{"formula": "rhombohedral ordered Rb0.5Li0.5TaO3", "sg": "R32", "xc": "DFT-PBEsol", "E_f [eV atom⁻¹]": -2.64}
{"formula": "NbWO5", "sg": "I4mm", "xc": "DFT-PBE", "E_f [eV atom⁻¹]": -2.24}
{"formula": "rhombohedral Mn3O8V3", "sg": "R-3m", "xc": "PBE+U", "E_f [eV atom⁻¹]": -2.32}
{"formula": "monoclinic ordered Hf0.5Zr0.5WN2O2", "sg": "Cm", "xc": "DFT-r2SCAN", "remark": "doubtful: it includes the strain energy of another functional's geometry", "E_f [eV atom⁻¹]": -1.88}